Computed values

bare rutile TiO2(110), ordered monolayer of the phosphonic acid C11H26NO3P (R-PO(OH)2 → RPO3H* + H*, R = 11-aminoundecyl, H* on a surface anion), 3.49 molecules per nm², 2 per cell by BEEF-vdW on rev-vdW-DF2 geometries (remark: this kind of calculation missed its lab check; sensitive to the slab's thickness; such changes were mostly too negative; protons moved, so the layer isn't quite the equation's product) -> coating-induced vacuum level shift without band bending -2.21 eV
hydroxylated α-Al2O3(1-102) (terminal OH: 4.1 per nm², bridging OH: 4.1 per nm²), ordered monolayer of the silanetriol C6H8O3Si (O-H* + R-Si(OH)3 → O-Si(OH)2R* + H2O, R = phenyl), 4.11 molecules per nm², 2 per cell by BEEF-vdW on rev-vdW-DF2 geometries (remark: this kind of calculation missed its lab check; such changes were mostly too negative; the silanes aren't cross-linked; protons moved, so the layer isn't quite the equation's product) -> coating-induced vacuum level shift without band bending -0.12 eV